{"compound": "HfSiO4/Si(001) stack", "system": "O atom (bonded to 1 Si at 1.67 Å and 2 Hf at 2.11 to 2.30 Å; 5.2 Å from the defect's centre; 3.2 Å into the amorphous HfSiO4 from the interface) at an O vacancy (charge +2; 2.8 Å into the amorphous HfSiO4 from the interface) in a stack", "method": "HSE06 hybrid DFT", "remark": "one small model of the interface", "ground-state intrinsic atomic orbital (IAO) charge on the oxygen atom [e]": -0.87}
{"compound": "the gas-phase protolysis RhCl2F + HF → RhClF2 + HCl", "method": "ωB97X-D3(BJ)", "distance between the newly bonded Rh and F atoms in the first product [Å]": 1.81, "Mayer bond index for the Rh-F bond formed in the first product": 0.84, "Hirshfeld atomic charge of rhodium in product 1 [e]": 0.65, "d(H–Cl) of the new bond in the second product [Å]": 1.28, "second-product Mayer bond order for the newly created H–Cl bond": 0.99}
{"compound": "clean anatase-TiO2(101) slab", "system": "N atom (bonded to H and 2 C; donating an H bond to O) of intact adsorbed pyrrole, surface coverage 0.86 nm⁻²", "method": "r2SCAN+rVV10", "interatomic distance between bonded N and H atoms [Å]": 1.01, "length of the shortest nitrogen–carbon bond [Å]": 1.36, "largest bonded N–C distance [Å]": 1.37, "donated H-bond length (H···O) [Å]": 2.11, "height z (z = 0 at the top heavy atom of the adsorbate-free surface) [Å]": 2.1}
{"compound": "acetylacetone dissociation (Hacac* → acac* + H*) on Rh(100)", "system": "Hacac: acetylacetone (enol), acac: acetylacetonate", "method": "harmonic transition-state theory on r2SCAN+rVV10//rev-vdW-DF2", "remark": "the same calculation in rev-vdW-DF2 missed its lab check on barriers", "decadic logarithm of the forward rate coefficient in s⁻¹ at 200 °C": 4.9, "decadic logarithm of the forward rate coefficient in s⁻¹ at 300 °C": 6.5, "decadic logarithm of the forward rate coefficient in s⁻¹ at 400 °C": 7.6, "log10(k_rev/s⁻¹) at 300 °C, per site at unit coverages": 4.4, "log10 of the reactive sticking probability at 300 °C": 0.0}
{"compound": "bare hexagonal La2O3(0001) after exchange of 1.7 O/nm², each for 2 F", "system": "in-plane supercell area: 1.20 nm2", "method": "r2SCAN+rVV10", "valence band maximum of the slab's upper half relative to vacuum [eV]": -5.92, "CBM of the slab's upper half vs. vacuum [eV]": -1.60}
{"compound": "N2H4 adsorbed on Mo(110) precovered with 7.1 CO per nm²", "system": "1.12 nm² cell", "method": "RPBE//rev-vdW-DF2", "remark": "the same calculation in rev-vdW-DF2 missed its lab check on clean surfaces", "ΔE_ads (negative for stable adsorption) [eV]": -1.11, "ΔE_ads relative to the clean surface (positive = weaker adsorption) [eV]": -0.20}
{"compound": "interstitial H near the Si(001)/HfO2 interface", "system": "0.1 Å into the amorphous HfO2 from interface 2, the lower (001) face of Si against HfO2, bonded to 2 Si at charge +1, bonded to 1 Si at charge -1", "method": "HSE06 hybrid DFT", "remark": "one site in one model", "total spin moment in charge state -1 [Bohr magnetons]": 0.00, "shortest bond distance from the H atom, to a neighbouring Si, charge state -1 [Å]": 1.494, "partial charge of the hydrogen atom from intrinsic atomic orbitals, charge state -1 [e]": -0.09}
{"compound": "tungstenite (WS2)", "space_group": "P63/mmc, no. 194", "system": "Ta–Cl complex (Ta_W–Cl_S), 2H polytype, at the measured lattice, charge 0, atom: Cl with 2 W at 2.47 Å, 1 Ta at 2.50 Å and 4 S at 3.14 to 3.17 Å, part of the defect", "method": "r2SCAN meta-GGA", "QTAIM atomic charge of Cl in the ground state [e]": -0.54}
{"compound": "amorphous In-Ga-Zn oxide (In:Ga:Zn = 10:1:1)", "system": "O atom (bonded to 3 In; 3.11 Å from the defect) at an O vacancy holding one H (charge -1; as H on metal; the missing O was bonded to 4 In; nearest metals In at 2.0 Å, In at 2.0 Å, In at 2.5 Å, In at 2.5 Å and Zn at 3.4 Å)", "method": "r2SCAN meta-GGA", "remark": "not checked against measurements; a learned potential made the glass; it may ionize in a larger cell; metals trap two of the electrons, and in HSE06 such forms are almost never as stable as charge +1; without the cell's charged background, about 0.2 eV higher per unit of positive charge; with the core hole its sign may differ", "initial-state chemical shift of the O 1s binding energy from its mean in the defect-free film [eV]": -0.45, "initial-state O 1s core-level shift (CLS) from the same atom's binding energy in the pristine structure [eV]": 0.17}
{"compound": "gaseous AlCl2(NEtMe)", "system": "name: dichloro(ethylmethylamido)aluminium", "method": "G0W0@ωB97X-D3(BJ)//ωB97X-D3(BJ)", "remark": "not checked against measurements", "electron binding energy of occupied level 14, numbered downward from the highest with degenerate levels taken together [eV]": 19.8, "electron binding energy of occupied level 15, numbered downward from the highest with degenerate levels taken together [eV]": 22.0, "electron binding energy of occupied level 16, numbered downward from the highest with degenerate levels taken together [eV]": 24.1, "electron binding energy of occupied level 17, numbered downward from the highest with degenerate levels taken together [eV]": 25.0, "electron binding energy of occupied level 18, numbered downward from the highest with degenerate levels taken together [eV]": 27.8}
{"compound": "F-adsorbed ZrN(100) (θ = 2.4 F/nm², initially adsorbate-free surface)", "system": "in-plane supercell area: 0.84 nm2", "method": "r2SCAN+rVV10", "remark": "from a provisional projection", "mean F-Zr ICOHP for added F bonded to 1 Zr [eV]": -6.38, "mean F-Zr bond order (ICOBI) for added F bonded to 1 Zr": 0.78}
{"compound": "reaction Al(Me-amd)(C2H5)* → Al(Me-amd)* + C2H5* on Al-terminated NiAl(100)", "system": "Me-amd: N,N'-dimethylacetamidinate", "method": "RPBE//rev-vdW-DF2", "remark": "this method puts whole depositions too far uphill", "reaction energy for separately adsorbed reactants and products [eV]": 0.15}
{"compound": "4H-SiC", "system": "F–B complex (F_i–B_C), 4H polytype, charge -1, spin 1/2, on the quasi-cubic site of C, about Cs symmetry, nucleus: C with 4 Si at 1.87 to 1.89 Å, 3.02 Å from the atom with the most spin, mean of 2 alike", "method": "HSE06 hybrid DFT", "remark": "this charge is never the stable one", "¹³C Fermi contact term a [MHz]": 11.8, "¹³C anisotropic hyperfine parameter b (A∥ = a + 2b) [MHz]": 3.41, "N↑ − N↓ in the atom's Voronoi cell [electrons]": 0.030, "s contribution to the site's PAW-sphere spin magnetisation [electrons]": 0.002, "atomic p spin population ρp (PAW sphere) [electrons]": 0.016}
{"compound": "HBr on clean amorphous HfO2", "system": "coverage 0.84 per nm², reacted: split into Br (on Hf) and H (on O), 1 Br-H bond opened", "method": "rev-vdW-DF2//r2SCAN+rVV10", "remark": "not checked against measurements; one small patch, and a learned potential made the glass; other products may be lower", "reaction energy for chemisorption from the gas, with reaction at the surface (negative = exothermic) [eV]": -2.44}
{"compound": "a shorted capacitor of polar (Pca21) HfO2 (111) between Ru(0001) electrodes", "system": "8 cation planes thick, hcp Ru strained to fit the film, abrupt single-domain model, polarization counted from cubic fluorite", "method": "RPBE on r2SCAN+rVV10 geometries", "remark": "not checked against measurements", "electric field across the film thickness (negative when opposing the polarisation) [MV/cm]": 1.1}
{"compound": "In-Ga-Zn oxide (amorphous, 3:2:1 metal atomic ratio)", "system": "O atom (neighbours Zn at 1.98 Å (which has 4 O), In at 2.11 Å (5 O), In at 2.24 Å (5 O), In at 2.26 Å (5 O); 2.55 Å from the defect) at an O vacancy holding one H (charge -1; as H on metal; the missing O was bonded to 1 In, 1 Ga and 2 Zn; nearest metals Ga at 1.8 Å, Zn at 2.1 Å, In at 2.4 Å, Zn at 2.7 Å and Ga at 3.2 Å)", "method": "r2SCAN meta-GGA", "remark": "not checked against measurements; a learned potential made the glass; it may ionize in a larger cell; metals trap two of the electrons, and in HSE06 such forms are almost never as stable as charge +1; without the cell's charged background, about 0.2 eV higher per unit of positive charge; with the core hole its sign may differ", "initial-state chemical shift of the O 1s binding energy from its mean in the defect-free film [eV]": 0.38, "initial-state O 1s core-level shift (CLS) from the same atom's binding energy in the pristine structure [eV]": 0.45}